Calculated properties

intermetallic Rh2CuAl [Fm-3m] | r2SCAN | real part ε1 of the complex permittivity for 633 nm light: -2.6 | Im(ε) at 633 nm: 19
AuSbAs2 [C2/m] | r2SCAN | elastic stiffness constant C44: 43.5 GPa | elastic stiffness constant C55: 46.0 GPa | elastic stiffness constant C66: 33.0 GPa | elastic stiffness constant C15: 32.4 GPa | elastic stiffness constant C25: -18.9 GPa | elastic stiffness constant C35: 9.8 GPa
Sr2PdGa3Al4 [P-4m2] | r2SCAN | reflectance at 450 nm: 57 % | reflectance at 550 nm: 57 % | reflectance at 633 nm: 51 % | reflectance at 650 nm: 50 %
BiPt3O8 (bismuth platinum oxide) [P63mc] | r2SCAN | worst-axis ρ0λ: 298 ×10⁻¹⁶ Ω m²
NdCoIn5 [P4/mmm] | r2SCAN | volume per atom: 23 A^3/atom
Ca2MnZrO6 (calcium manganese zirconium oxide) [P21/c] | r2SCAN+U | absolute value of the nuclear quadrupole coupling constant of manganese: 2.46 MHz | Mn NQR frequency ν_NQR (highest line): 0.655 MHz | EFG Vzz (Zr): -1.28 ×10²¹ V/m² | EFG asymmetry (Zr): 0.84 | absolute value of the nuclear quadrupole coupling constant of zirconium: 5.45 MHz | Zr NQR frequency ν_NQR (highest line): 1.48 MHz
Heusler ScCu2Al | r2SCAN | volume per atom: 15 A^3/atom
TeS7Cl2 [Pnma] | r2SCAN+rVV10 | electron effective mass along c: 1.8 m_e | effective electron mass in the b direction: 2.1 m_e | electron effective mass me* along the a direction: 4.8 m_e
K2SrPbO4 (potassium strontium lead oxide) [P2/m] | HSE06 | calculated band-gap energy: 2.4 eV
intermetallic Zn12Sn [I4/mmm] | r2SCAN | modulus of rigidity (G): 32.0 GPa | elastic modulus: 84.8 GPa | Poisson coefficient: 0.32 | crystallographic density Dx: 7.38 g/cc | bulk modulus −V(∂P/∂V): 79.7 GPa | universal anisotropy index A^U: 0.23
TiCo2Ga5 [I4/mmm] | r2SCAN | absorptive part of the interband relative permittivity at 0.5 eV: 34 | absorptive part of the interband relative permittivity at 0.75 eV: 33 | absorptive part of the interband relative permittivity at 1 eV: 32 | absorptive part of the interband relative permittivity at 1.25 eV: 24 | absorptive part of the interband relative permittivity at 1.5 eV: 26 | absorptive part of the interband relative permittivity at 2 eV: 28
SnGeS3 [P21/c] | r2SCAN+rVV10 | elastic stiffness constant C46: -1.8 GPa
CaFeV(P2O7)2 [P1] | r2SCAN+U | energy above the convex hull: 27 meV/atom | crystallographic density Dx: 3.09 g/cc
intermetallic TiMo15 [Cmmm] | r2SCAN | plasma frequency: 7.30 eV | root-mean-square Fermi velocity: 7.95 ×10⁵ m/s | ρλ: 7.80 ×10⁻¹⁶ Ω m² | lowest plasma frequency ωp: 6.96 eV | largest intraband plasma frequency: 7.49 eV | ρ0λ along the best axis: 7.44 ×10⁻¹⁶ Ω m²
Pb2(IO3)(PO4) [P21/c] | r2SCAN | Pb 6s orbital occupancy per atom: 1.9 | occupied Pb 6s band center relative to the valence band maximum: -4.98 eV | Pb 6p orbital occupancy per atom: 0.8 | occupied Pb 6p band center relative to the valence band maximum: -3.29 eV | P 3p orbital occupancy per atom: 1.0 | occupied P 3p band center relative to the valence band maximum: -4.84 eV
L21 Pd2MnIn | r2SCAN | bulk elastic modulus: 137 GPa
intermetallic RhPt5Sn2 [Pbam] | r2SCAN | g(EF): 0.53 per eV per atom
KVP2O7 [P21/c] | r2SCAN+U | average partial charge on potassium by Bader partitioning: 0.90 e | average partial charge on vanadium by Bader partitioning: 2.08 e | average partial charge on phosphorus by Bader partitioning: 3.88 e | average partial charge on oxygen by Bader partitioning: -1.54 e
CaZrIr [P4/nmm] | r2SCAN | real part ε1 of the complex permittivity for 633 nm light: -1.1 | Im(ε) at 633 nm: 11
SrScIrO6 (strontium scandium iridium oxide) [P312] | r2SCAN | Sr 4d partial density of states at the Fermi level per eV per Sr atom: 0.067 | Sc 3d partial density of states at the Fermi level per eV per Sc atom: 0.063 | Ir 5d partial density of states at the Fermi level per eV per Ir atom: 1.55 | O 2p partial density of states at the Fermi level per eV per O atom: 0.47
Eu7H12Cl2 [P-6] | r2SCAN | volume per atom: 15 A^3/atom
Ti3Fe [Immm] | r2SCAN | elastic stiffness constant C11: 198 GPa | elastic stiffness constant C12: 66.1 GPa | elastic stiffness constant C13: 78.3 GPa | elastic stiffness constant C22: 214 GPa | elastic stiffness constant C23: 76.0 GPa | elastic stiffness constant C33: 236 GPa
Li2Dy2HfS6 [C2/m] | r2SCAN | effective mass of electrons: 0.57 m_e
RbMnPuCl6 (rubidium manganese plutonium chloride) [P-31c] | HSE06 | calculated band-gap energy: 3.6 eV
La4ScIn3 [I4/mmm] | r2SCAN | plasma frequency: 2.46 eV | root-mean-square Fermi velocity: 2.93 ×10⁵ m/s | ρλ: 26.6 ×10⁻¹⁶ Ω m² | lowest plasma frequency ωp: 1.23 eV | largest intraband plasma frequency: 2.89 eV | ρ0λ along the best axis: 20.0 ×10⁻¹⁶ Ω m²
ZrFe4P12 (zirconium iron phosphide) [Im-3] | r2SCAN | EFG Vzz (Zr): 0.00 ×10²¹ V/m² | EFG Vzz (Fe): 4.10 ×10²¹ V/m² | EFG asymmetry (Fe): 0.00 | EFG Vzz (P): -6.07 ×10²¹ V/m² | EFG asymmetry (P): 0.62
W5Mo6Cr [Immm] | r2SCAN | W 5d orbital occupancy per atom: 4.8 | band center ε_5d − EF of occupied W states: -3.10 eV | Mo 4d orbital occupancy per atom: 5.2 | band center ε_4d − EF of occupied Mo states: -3.03 eV | Cr 3d orbital occupancy per atom: 5.0 | band center ε_3d − EF of occupied Cr states: -2.23 eV
VO2 [Pnma] | r2SCAN+U shifted to the HSE06 gap | calculated energy difference ΔE (absorption onset minus band gap): 0.25 eV | threshold energy for direct absorption of 10 per micrometer: 2.75 eV | 589 nm absorption coefficient due to k-conserving transitions: 0.00 per μm | ideal solar cell efficiency for a 0.5 μm thick absorber with direct absorption only: 10.8 %
Ho2Mo2C3 (holmium molybdenum carbide) [C2/m] | r2SCAN | λ at the reflectance dip: 400 nm | R at the reflectance dip: 34 %
La4FeRu3As4O4 [P-42m] | r2SCAN | average partial charge on lanthanum by Bader partitioning: 2.00 e | average partial charge on iron by Bader partitioning: 0.44 e | average partial charge on ruthenium by Bader partitioning: -0.20 e | average partial charge on arsenic by Bader partitioning: -0.61 e | average partial charge on oxygen by Bader partitioning: -1.35 e
C17H12N2O4 [P-1] | HSE06 | calculated direct band gap: 2.84 eV | calculated band gap in the presence of spin-orbit coupling: 2.76 eV
intermetallic CrMnCuAu [I-4m2] | r2SCAN | volume per atom: 15 A^3/atom